Simulation summary

We ran SOGGA on rhombohedral GaAlMg3O6 in No. 160 and found that its average ε_∞ is 3.370, its polarization-averaged long-wavelength refractive index is 1.836 and its extraordinary minus ordinary refractive index is -0.006. When monoclinic CsFr2HF2 in No. 12 is calculated with r²SCAN, the average ε_∞ is 2.601 and the polarization-averaged long-wavelength refractive index is 1.613. We ran AK13 on cubic VAlO4 in No. 227 and found that its average ε_∞ is 3.811, its polarization-averaged long-wavelength refractive index is 1.952 and its extraordinary minus ordinary refractive index is 0.000. We ran GGA-PBEsol on monoclinic AlInPAs in No. 8 (remark: doubtful) and found that its average ε_∞ is 10.55 and its polarization-averaged long-wavelength refractive index is 3.248.